Computed values

[r2SCAN] BaMg6Au4 (space group No. 187): worst-axis resistivity scaling figure of merit ρ0 × λ = 29.2 ×10⁻¹⁶ Ω m²
[r2SCAN] Ho2Co3Ge5 (space group No. 15): worst-axis resistivity scaling figure of merit ρ0 × λ = 30.9 ×10⁻¹⁶ Ω m², degree of spin polarization of the current = 37 %
[r2SCAN] Pa2Os2In (space group No. 127): worst-axis resistivity scaling figure of merit ρ0 × λ = 18.1 ×10⁻¹⁶ Ω m²
[r2SCAN+rVV10] Tl5Sn3Br12 (space group No. 189): worst-axis resistivity scaling figure of merit ρ0 × λ = 286 ×10⁻¹⁶ Ω m²